We ran r²SCAN+rVV10 with HSE06 band edges on ScAl3N4(010) (Cm) [wurtzite (11-20)] deposited on GaP(110) (F-43m) and found that its barrier height for holes going from the film to the substrate is -1.68 eV and its barrier height for electrons going from the substrate to the film is 1.15 eV.
When R-3c Al6Ge5(10-11) on Pnnm RuP2(010) is calculated with r²SCAN+rVV10 with HSE06 band edges, the barrier height for holes going from the film to the substrate is 0.85 eV and the barrier height for electrons going from the substrate to the film is 0.61 eV.